Within transition-state theory on r2SCAN+rVV10, the reaction Hf(NMe2)4 → Hf(NMe2)3* + NMe2* (Hf(NMe2)4 = tetrakis(dimethylamido)hafnium) at a full inhibitor layer of aniline (bound by aniline → C6H6N* + H*; 2.7 per nm²) on bare NiSi(010), in the setting Pnma, whose b is the shortest axis (1.13 nm² cell, gas at 10 Pa) (remark: not checked against measurements; from a constrained structure, not a true saddle; the slab has a lower form; with estimated vibrations) is found to have a log10 of the prefactor of the reaction from the adsorbed state in s⁻¹ (250 °C) of 8.2 and a log10 of the rate constant of the reaction from the adsorbed state in s⁻¹ (250 °C) of -18.4. Within transition-state theory on r2SCAN+rVV10, the reaction [C8H17S]* + Ru(EtCp)2 → EtCp* + [C8H17S]Ru(EtCp) (Ru(EtCp)2 = bis(ethylcyclopentadienyl)ruthenium) at a full inhibitor layer of 1-octanethiol (bound by OctSH → C8H17S* + ½ H2; 5.7 per nm²), less one molecule per cell, on bare Ru(0001) (1.57 nm² cell, gas at 10 Pa) (remark: not checked against measurements; a higher saddle may lie on the way; an inhibitor lifts off the surface, over an unknown barrier; from a constrained structure, not a true saddle; includes a rearrangement of the surface; the reference layer relaxed to a lower form; the top may be a constrained point on the way into the layer; with estimated vibrations) is found to have a log10 of the prefactor of the reaction from the adsorbed state in s⁻¹ (250 °C) of 12.8 and a log10 of the rate constant of the reaction from the adsorbed state in s⁻¹ (250 °C) of -16.3. Within transition-state theory on r2SCAN+rVV10, the reaction Ru(EtCp)2 → C14H17Ru* + H* (by C-H scission; Ru(EtCp)2 = bis(ethylcyclopentadienyl)ruthenium) at a full inhibitor layer of butylphosphonic acid (bound by BuPO3H2 + OH* → PC4H10O3* + H2O; 3.8 per nm²) on OH-terminated disordered RuO$_{2}$ layer on Ru(0001) at 3.8 OH/nm², modelling native ruthenium oxide (1.57 nm² cell, gas at 10 Pa) (remark: not checked against measurements; one patch of a glass that a learned potential made; with estimated vibrations) is found to have a log10 of the prefactor of the reaction from the adsorbed state in s⁻¹ (250 °C) of 13.5 and a log10 of the rate constant of the reaction from the adsorbed state in s⁻¹ (250 °C) of -6.6. The reaction MoO2Cl2 → MoO2Cl* + Cl* (opening one of the surface's Si-Ge bonds) on Si$_{0.5}$Ge$_{0.5}$(100)(2×1) at 1 ML H coverage (one H on each dimer atom) (1.22 nm² cell, gas at 10 Pa) was studied in transition-state theory on r2SCAN+rVV10 (remark: this method missed its lab check on sticking probabilities; one random arrangement of the alloy; with estimated vibrations), where its log10 of the prefactor of the reaction from the adsorbed state in s⁻¹ (250 °C) equals 12.2 and its log10 of the rate constant of the reaction from the adsorbed state in s⁻¹ (250 °C) equals -2.9. The reaction Ru(tmm)(CO)3 → Ru(tmm)(CO)2* + CO* (Ru(tmm)(CO)3 = tricarbonyl(trimethylenemethane)ruthenium) at a full inhibitor layer of HCOOH (bound by HCOOH → CHO2* + ½ H2; 6.7 per nm²), less one molecule per cell, on clean (111) surface of copper (1.48 nm² cell, gas at 10 Pa) was studied in transition-state theory on r2SCAN+rVV10 (remark: not checked against measurements; from a constrained structure, not a true saddle; the inhibitors move aside, over an unknown barrier; the top may be a constrained point on the way into the layer; with estimated vibrations), where its log10 of the prefactor of the reaction from the adsorbed state in s⁻¹ (250 °C) equals 12.6 and its log10 of the rate constant of the reaction from the adsorbed state in s⁻¹ (250 °C) equals -0.8. Within transition-state theory on r2SCAN+rVV10, the reaction Ru(dmbd)(CO)2* + H2 → Ru(dmbd)(CO)(H2)* + CO on amorphous MoO3 with 4.1 OH per nm² (a model of molybdenum's native oxide), carrying the product of Ru(dmbd)(CO)3 → Ru(dmbd)(CO)2* + CO (1.46 nm² cell, gas at 10 Pa) (remark: not checked against measurements; from a constrained structure, not a true saddle; its electronic state is in doubt; one patch of a glass that a learned potential made; the precursor's own reaction is doubtful; with estimated vibrations) is found to have a log10 of the prefactor of the reaction from the adsorbed state in s⁻¹ (250 °C) of 14.0 and a log10 of the rate constant of the reaction from the adsorbed state in s⁻¹ (250 °C) of 1.0. Within transition-state theory on r2SCAN+rVV10, the reaction [C4H9S]* + ZnEt2 → Et* + [C4H9S]ZnEt (ZnEt2 = diethylzinc) at a full inhibitor layer of butanethiol (bound by BuSH + OH* → C4H9S* + H2O; 3.3 per nm²) on a-HfO$_{2}$ with an OH site density of 6.7 sites/nm² (1.19 nm² cell, gas at 10 Pa) (remark: not checked against measurements; from a constrained structure, not a true saddle; one patch of a glass that a learned potential made; the constraint may raise the top; with estimated vibrations) is found to have a log10 of the prefactor of the reaction from the adsorbed state in s⁻¹ (250 °C) of 13.2 and a log10 of the rate constant of the reaction from the adsorbed state in s⁻¹ (250 °C) of 7.2. Within transition-state theory on r2SCAN+rVV10, the reaction Si-H* + Ru(dmbd)(CO)3 → Si-Ru(CO)3(dmbd·H)* (Ru(dmbd)(CO)3 = tricarbonyl(2,3-dimethylbutadiene)ruthenium) on Si(100)-(2×1), with one OH and one H on each dimer, and every OH on the same side of the row (1.18 nm² cell, gas at 10 Pa) (remark: this method missed its lab check on sticking probabilities; the saddle may be that of another motion; with estimated vibrations) is found to have a log10 of the prefactor of the reaction from the adsorbed state in s⁻¹ (250 °C) of 12.2 and a log10 of the rate constant of the reaction from the adsorbed state in s⁻¹ (250 °C) of -1.4. Within transition-state theory on r2SCAN+rVV10, the reaction SiH(NMe2)3 → SiH(NMe2)2* + NMe2* (SiH(NMe2)3 = tris(dimethylamino)silane) at a full inhibitor layer of butanethiol (bound by BuSH → C4H9S* + ½ H2; 6.1 per nm²), less one molecule per cell, on clean (110) surface of tungsten (1.48 nm² cell, gas at 10 Pa) (remark: not checked against measurements; from a constrained structure, not a true saddle; the inhibitors move aside, over an unknown barrier; the reference layer relaxed to a lower form; with estimated vibrations) is found to have a log10 of the prefactor of the reaction from the adsorbed state in s⁻¹ (250 °C) of 10.3 and a log10 of the rate constant of the reaction from the adsorbed state in s⁻¹ (250 °C) of -32.9. The reaction O-H* + Ru(cymene)(chd) → O-Ru(cymene)(chd·H)* (Ru(cymene)(chd) = (1,3-cyclohexadiene)(p-cymene)ruthenium) on w-CoO(0001) with a bridging OH density of 5.7 × 10¹⁴ cm⁻² (Co native oxide model) (1.40 nm² cell, gas at 10 Pa) was studied in transition-state theory on r2SCAN+rVV10 (remark: this method missed its lab check on sticking probabilities; a lower path may exist), where its log10 of the prefactor of the reaction from the adsorbed state in s⁻¹ (250 °C) equals 12.2 and its log10 of the rate constant of the reaction from the adsorbed state in s⁻¹ (250 °C) equals 0.4. The reaction O-H* + Mo(MeCp)(CO)2(NO) → O-Mo(CO)2(NO)* + MeCpH (Mo(MeCp)(CO)2(NO) = dicarbonyl(methylcyclopentadienyl)(nitrosyl)molybdenum) at a full inhibitor layer of acetic acid (bound by AcOH + OH* → C2H3O2* + H2O; 3.4 per nm²), less one molecule per cell, on amorphous SiO2 with 4.1 OH per nm² (1.45 nm² cell, gas at 10 Pa) was studied in transition-state theory on r2SCAN+rVV10 (remark: not checked against measurements; a higher saddle may lie on the way; an unconfirmed saddle; one patch of a glass that a learned potential made; the slab has a lower form; with estimated vibrations), where its log10 of the prefactor of the reaction from the adsorbed state in s⁻¹ (250 °C) equals 12.5 and its log10 of the rate constant of the reaction from the adsorbed state in s⁻¹ (250 °C) equals -3.1. Within transition-state theory on r2SCAN+rVV10, the reaction Ru(EtCp)* + H2 → RuH(EtCp)* + H* (with that H on an atom that held the fragment) on Cu2O(100) with 5.6 bridging OH per nm² (a model of copper's native oxide), carrying the product of O-H* + Ru(EtCp)(NC4H4) → O-Ru(EtCp)* + pyrrole (1.43 nm² cell, gas at 10 Pa) (remark: not checked against measurements; a lower path may exist; the precursor's own reaction is doubtful; with estimated vibrations) is found to have a log10 of the prefactor of the reaction from the adsorbed state in s⁻¹ (250 °C) of 11.0 and a log10 of the rate constant of the reaction from the adsorbed state in s⁻¹ (250 °C) of 1.8.